Calculated properties

We ran HISS on a vacant O site near the interface of SiO₂ on Si₃N₄ (2-coordinated site (all Si) in amorphous SiO₂, 5.1 Å away from interface 1) (remark: one site in one model; shallow levels aren't counted; includes a wider rearrangement of the stack) and found that its stable defect charge at E_F − E_V = 0, with E_V that of a-Si₃N₄ is 2 e and its charge state of lowest formation energy at the conduction band minimum of amorphous Si₃N₄ is 0.00 e.